Simulation summary

Within r²SCAN+rVV10, a (312̄) slab of monoclinic Sc₈C₅ (space group #12) is found to have a surface energy of 1.46 J/m2.
Within r²SCAN, a (112) slab of tetragonal Ba₃SnN (space group #123) is found to have a surface energy of 0.38 J/m2.